Simulation summary

## BuOH adsorbed on W(110), with half a layer of O in threefold hollows (2×1), associative (non-dissociative) adsorption at 0.88 nm⁻²
rev-vdW-DF2 results
shortest O(adsorbate)-W(surface) bond length: 2.25 Å